Simulation summary

* BeMg₃S₂Se₂ (R3m): hybrid DFT (HSE06) calculated band-gap energy 3.6 eV
* 4H-SiC (P63mc): GW (G0W0 from r2SCAN) calculated band-gap energy 3.3 eV; vs measured: band gap 3.28 eV (4H, 300 K)
* La3CuPbSe7 (P63): MGGAC calculated band-gap energy 0.9 eV
* HgBe₂Zn₂STe₄ (P1): DFT (PBEsol) volume 25 A^3/atom